{"compound": "rhombohedral bismuth indium selenide Bi2InSe4", "space_group": "R-3m, #166", "method": "r2SCAN+rVV10", "bulk modulus B [GPa]": 36}